Calculated properties

gaseous HfCl4(thf) (name: tetrachloro(tetrahydrofuran)hafnium) was studied in ωB97X-D3(BJ), where its largest Cl–Hf–O bond angle equals 178 deg.